Simulation summary

polar orthorhombic (Pca21) ZrO2 with Ta on 12.5% of the cation sites and compensating vacancies on 3.12% of the cation sites, stress-free, one quasi-random Zr27Ta4O64 cell, single domain, axis 1 the long one and 3 along the polarization as counted from fluorite by r²SCAN+rVV10 (remark: not checked against measurements) -> d33 -3.7 pm/V, d31 -3.3 pm/V, d32 -3.0 pm/V, d15 -3.0 pm/V, d24 10.6 pm/V, thin-film piezoelectric coefficient d33,f along c, substrate-clamped -5.69 pm/V
dinickel silicide (space group Pnma, #62), slip along [100] on the (001) plane, glide-plane interlayer distance 0.64 Å, b the shortest and c the longest cell axis by LDA on r²SCAN geometries (remark: not checked against measurements) -> unstable stacking energy, atoms relaxed only perpendicular to the fault plane 1592 mJ/m²
hydrogen-terminated Si(111) surface, reaction SiCl4(g) + H* → SiCl3* + HCl(g) (exchange with a surface group; the two bonds swap partners) at a surface Si atom, in-plane supercell area of 1.15 nm² by r²SCAN+rVV10 -> length of the new Si-Si bond in the product 2.36 Å
Cu substituting for one Sc atom at a depth of 0.2 Å in Al/Sc-terminated Al3Sc(111) by rev-vdW-DF2 -> signed vertical distance of Cu above the clean slab's top atoms -0.42 angstrom, off-center displacement of Cu 0.53 angstrom, Cu–Al NN distance 2.56 angstrom, Bader net atomic charge Q(Cu) -1.00 e, Δr_max (host atoms) 0.13 angstrom
O adsorbed on clean W(110), coverage 21.2 nm⁻², reaction 1/2 O2(g) → O(surface), surface area of 0.85 nm² per cell by r²SCAN+rVV10 (remark: this method missed its lab check; a rebuilt layer, which a real surface needn't reach; this coverage is unstable against its neighbours, or a lower structure was missed) -> average ΔE of reaction over the coverage range from zero to the present coverage -3.65 eV, incremental reaction energy, averaged from 14.2 per nm² up to this coverage -2.47 eV
amorphous InGaZnO4 of low density (5.53 g/cm³), In atom (bonded to 4 O; to 5 O without the defect; 2.98 Å from the defect) at an O vacancy (charge +2; the missing O was bonded to 3 In; nearest metals In at 2.3 Å, In at 2.4 Å, In at 3.0 Å, Ga at 3.5 Å and In at 3.6 Å) by HSE06 on r²SCAN geometries (remark: such values missed their lab check, which had only other elements; a learned potential made the glass; includes a lasting rearrangement of the glass) -> ¹¹⁵In quadrupole coupling C_Q (eQV_zz/h) -433 MHz
amorphous GaZnO_x (Ga/Zn = 1/1), Ga atom (neighbours O at 1.79, 1.84 and 1.89 Å; H at 1.70 Å; nearest metal Zn at 2.90 Å; 1.7 Å from the defect) at an O vacancy holding one H (charge 0; as H on metal; the missing O was bonded to 2 Ga and 2 Zn; nearest metals Zn at 1.9 Å, Ga at 2.1 Å, Ga at 2.1 Å, Zn at 2.3 Å and Zn at 3.2 Å) by LAK on r²SCAN geometries (remark: a learned potential made the glass; this form is never the stable one in HSE06) -> s-orbital spin population in the atom's PAW sphere 0.002 electrons, spin-up minus spin-down p occupancy of the atom's PAW sphere 0.004 electrons, d spin density integrated over the atom's PAW sphere 0.001 electrons
gas-phase dissociative electron attachment e⁻ + GeCl3(dmp) → GeCl3⁻ + dmp, dmp: 3-dimethylaminopropyl by B2GP-PLYP-D3(BJ)//ωB97X-D3(BJ) (remark: not checked against measurements) -> thermodynamic threshold energy at 0 K -0.35 eV